{"compound": "α-cristobalite SiO2(101) with 4.9 single silanols per nm²", "system": "band of the bend of CH bonded to two C and Hf (mixed with the C-C stretch of CH bonded to two C and Hf; the highest in wavenumber of 6 such; 4 modes per cell) at the reacting site after the step O-H* + HfCp2Cl2 → O-Hf(C5H5)2Cl* + HCl, 1.6 nm² cell", "method": "rev-vdW-DF2", "remark": "not checked against measurements; the product may have lower forms", "I_IR per cell (E ⊥ surface) [km/mol]": 3.2}